DFT results

Compound, Case, Functional, Product-state bond length of the newly formed H–Ga bond [Å]
otherwise clean GaAs(001)-c(4×4)α, "reaction C2H5* → H* + C2H4(g) (β-hydride elimination; the group's β H atom goes to a surface Ga atom that is two bonds from its site) at the two atoms of one dimer (Ga-C2H5 and bare As), central member of a block of dimers, supercell area 1.28 nm²", r2SCAN+rVV10, 1.55